Formula; Symmetry; Case; Method; Remark; Result
YbAuSb; P63mc; holes; r2SCAN+SOC; The undoped crystal's own electrons and holes change the coefficient by 10 μV/K or more up to 10²¹ per cm³ at 300 K, up to 10²¹ at 600 K and up to 10²¹ at 900 K, and the second set's often at heavier doping and lower temperature too. Those values, of which some even have their sign reversed, hang on the overlap, and on giving electrons and holes the same relaxation time. r2SCAN can close a real gap; "Seebeck coefficient at 300 K and a carrier concentration of 1e+18 cm⁻³ -61 μV K⁻¹; Seebeck coefficient at 300 K and a carrier concentration of 1e+19 cm⁻³ -61 μV K⁻¹; Seebeck coefficient at 300 K and a carrier concentration of 1e+20 cm⁻³ -61 μV K⁻¹; Seebeck coefficient at 300 K and a carrier concentration of 1e+21 cm⁻³ -46 μV K⁻¹"
triclinic CuBiS; P1; -; r²SCAN; -; "mean vibrational frequency 140 cm⁻¹; Debye temperature from the mean lattice vibrational frequency 269 K; largest phonon DOS gap 19 cm⁻¹; vibrational zero-point energy 26.1 meV per atom; mass-specific isochoric heat capacity at 298 K 0.233 J/g·K"